DFT results

formula, space group, system, method, result
BAl3As4, "Amm2, no. 38", -, DFT (PBEsol), calculated smallest direct gap 0.392 eV
Mo2Se3Te, "P3m1, no. 156", -1.5% uniaxial strain along [11-20], MACE-MPA-0+D3(BJ) (machine-learned potential), "energy relative to the unstrained cell 2.120 meV/atom; uniaxial stress, positive in tension -2.169 GPa"